DFT results

Crystal & Case & Theory & Remark & Result \\
\hline
amorphous SiC:H with a hydrogen content of 42 at.% (simulation cell Si$_{40}$C$_{44}$H$_{60}$) & reaction Si-H + H2 → Si-H + H2 of one molecule with one Si-H bond, at one 1.5 Å bond picked for a low product, with the attacked Si bonded to 1 H and 3 C, and the leaving H to 1 Si & r²SCAN+rVV10 & this method missed its lab check on reaction energies; the glass is a bond-switching model; an exchange, so it measures only a rearrangement of the glass & energy of reaction (referenced to the free gas and pristine glass, with the byproduct desorbed to the gas phase, negative when favorable) 0.00 eV \\
single Ni adatom on clean GaN(10$\bar{1}$0) & - & rev-vdW-DF2 & the same calculation in r2SCAN+rVV10 missed its lab check on barriers; functionals disagree on its spin & adatom migration barrier for hopping in the second most favourable direction 1.490 eV \\